Calculated properties

## VSn2O4F (space group P2_1/c, no. 14)
r²SCAN+rVV10 results
mass per unit volume: 5.81 g/cc
E_hull (compound itself excluded from the hull): 50 meV/atom
atomization energy per atom: 5.20 eV/atom

## NbLaO (space group P4/nmm, no. 129)
r2SCAN results
mass per unit volume: 5.92 g/cc
E_hull (compound itself excluded from the hull): 437 meV/atom
atomization energy per atom: 6.01 eV/atom
total DOS at the Fermi energy: 0.45 per eV per atom

## In3BiTe6 (space group P-1, no. 2)
r²SCAN+rVV10 results
mass per unit volume: 6.05 g/cc
E_hull (compound itself excluded from the hull): 13 meV/atom
atomization energy per atom: 2.92 eV/atom

## MnCo2B (space group Amm2)
r2SCAN results
mass per unit volume: 7.53 g/cc
E_hull (compound itself excluded from the hull): 188 meV/atom
atomization energy per atom: 4.81 eV/atom
total DOS at the Fermi energy: 0.33 per eV per atom

## Sc4Ge4NO2F27 (space group Pm)
r²SCAN+rVV10 results
mass per unit volume: 2.98 g/cc
E_hull (compound itself excluded from the hull): 108 meV/atom
atomization energy per atom: 4.85 eV/atom

## Cu3BiRb2F11 (space group Cm, no. 8)
r²SCAN+U results
mass per unit volume: 4.63 g/cc

## Ga12FeSc4 (space group Im-3m, no. 229)
r2SCAN results
mass per unit volume: 6.27 g/cc
E_hull (compound itself excluded from the hull): 15 meV/atom
atomization energy per atom: 3.70 eV/atom
total DOS at the Fermi energy: 0.31 per eV per atom

## CaTiVCoCu (space group Cmcm)
r2SCAN results
mass per unit volume: 4.72 g/cc
E_hull (compound itself excluded from the hull): 211 meV/atom
atomization energy per atom: 4.01 eV/atom
total DOS at the Fermi energy: 0.76 per eV per atom

## MoZrN (space group P4/nmm, no. 129)
r2SCAN results
mass per unit volume: 8.27 g/cc
E_hull (compound itself excluded from the hull): 27 meV/atom
atomization energy per atom: 6.65 eV/atom
total DOS at the Fermi energy: 0.39 per eV per atom

## Al2VO4 (space group Pbcm)
r²SCAN+U results
mass per unit volume: 4.18 g/cc

## V2Al2S5 (space group R-3m, no. 166)
r²SCAN+rVV10 results
mass per unit volume: 3.06 g/cc
E_hull (compound itself excluded from the hull): 44 meV/atom
atomization energy per atom: 4.89 eV/atom

## LiTa12O12 (space group Pmm2)
r2SCAN results
mass per unit volume: 13.07 g/cc
E_hull (compound itself excluded from the hull): 222 meV/atom
atomization energy per atom: 7.20 eV/atom
total DOS at the Fermi energy: 0.36 per eV per atom

## Cr4Si3 (space group R-3), no spin
r2SCAN results
mass per unit volume: 5.91 g/cc
atomization energy per atom: 3.94 eV/atom
total DOS at the Fermi energy: 0.581 per eV per atom

## Nb2MgSi (space group Fmm2, no. 42)
r2SCAN results
mass per unit volume: 5.53 g/cc
atomization energy per atom: 5.19 eV/atom
total DOS at the Fermi energy: 0.571 per eV per atom

## Ni4PSe2 (space group P-3m1, no. 164)
r²SCAN+rVV10 results
mass per unit volume: 6.58 g/cc
atomization energy per atom: 4.50 eV/atom

## RuAu2Se3 (space group P2_1, no. 4)
r²SCAN+rVV10 results
mass per unit volume: 9.61 g/cc
E_hull (compound itself excluded from the hull): 205 meV/atom
atomization energy per atom: 3.84 eV/atom

## Au2Ta3Se (space group P4/nmm, no. 129)
r²SCAN+rVV10 results
mass per unit volume: 15.49 g/cc
atomization energy per atom: 6.21 eV/atom
total DOS at the Fermi energy: 0.498 per eV per atom

## Ba3H4 (space group P6_3/mcm, no. 193)
r2SCAN results
mass per unit volume: 4.23 g/cc
E_hull (compound itself excluded from the hull): 43 meV/atom
atomization energy per atom: 2.71 eV/atom
total DOS at the Fermi energy: 0.34 per eV per atom

## Zn3Ti2Ge (space group P6_3/mmc, no. 194)
r2SCAN results
mass per unit volume: 6.77 g/cc
atomization energy per atom: 3.23 eV/atom
total DOS at the Fermi energy: 0.544 per eV per atom

## AlZr2Sb2 (space group P2_1, no. 4)
r²SCAN+rVV10 results
mass per unit volume: 6.78 g/cc
E_hull (compound itself excluded from the hull): 175 meV/atom
atomization energy per atom: 4.81 eV/atom
total DOS at the Fermi energy: 0.48 per eV per atom

## Bi7Mg12Sb (space group R-3, no. 148)
r2SCAN results
mass per unit volume: 4.97 g/cc
E_hull (compound itself excluded from the hull): 39 meV/atom
atomization energy per atom: 2.26 eV/atom

## VSe (space group R-3m, no. 166)
r²SCAN+rVV10 results
mass per unit volume: 5.80 g/cc
E_hull (compound itself excluded from the hull): 119 meV/atom
atomization energy per atom: 4.76 eV/atom

## Pd2CoTi (space group P4mm, no. 99)
PBEsol results
mass per unit volume: 9.92 g/cc
E_hull (compound itself excluded from the hull): 21 meV/atom
total DOS at the Fermi energy: 0.45 per eV per atom

## antiferroelectric KCN
r2SCAN results
mass per unit volume: 1.60 g/cc
E_hull (compound itself excluded from the hull): 121 meV/atom
atomization energy per atom: 4.79 eV/atom
observed: KCN (cubic, Fm-3m): density = 1.56 g/cm³ (298 K)

## NbLi3O3 (space group R-3, no. 148)
r2SCAN results
mass per unit volume: 4.08 g/cc
E_hull (compound itself excluded from the hull): 166 meV/atom
atomization energy per atom: 4.99 eV/atom

## Zr3MgN4 (space group I4/mmm, no. 139)
r2SCAN results
mass per unit volume: 6.30 g/cc
E_hull (compound itself excluded from the hull): 14 meV/atom
atomization energy per atom: 6.54 eV/atom
total DOS at the Fermi energy: 0.22 per eV per atom

## NaPbTe (space group P-3m1)
optB86b-vdW results
mass per unit volume: 4.90 g/cc
E_hull (compound itself excluded from the hull): 252 meV/atom
total DOS at the Fermi energy: 0.26 per eV per atom

## Ti2WO6 (space group Pmn21)
r²SCAN+U results
mass per unit volume: 6.39 g/cc
E_hull (compound itself excluded from the hull): 11 meV/atom

## Au5BO4 (space group P1)
r2SCAN results
mass per unit volume: 11.54 g/cc
E_hull (compound itself excluded from the hull): 180 meV/atom
atomization energy per atom: 3.98 eV/atom
total DOS at the Fermi energy: 0.29 per eV per atom

## Sc2SbTe3 (space group Cm, no. 8)
r²SCAN+rVV10 results
mass per unit volume: 5.50 g/cc
E_hull (compound itself excluded from the hull): 22 meV/atom
total DOS at the Fermi energy: 0.16 per eV per atom

## ScFeZn4O7 (space group P6_3/mmc, no. 194)
r²SCAN+U results
mass per unit volume: 5.21 g/cc
E_hull (compound itself excluded from the hull): 25 meV/atom

## MnRe6B3 (space group P6_3mc, no. 186)
PBEsol results
mass per unit volume: 17.52 g/cc
total DOS at the Fermi energy: 0.59 per eV per atom